Simulation summary

HISS gives the orthorhombic perovskite NbSrO$_3$ (100) surface (11.3-Å-thick slab) (remark: doubtful: it includes the strain energy of another functional's geometry) a surface energy per unit area of 1.39 J/m².

HSE predicts that In-site Sn in L21 InAu$_2$Hf (substituted fraction x = 1/8) (remark: doubtful) has a substitution energy of 0.78 eV.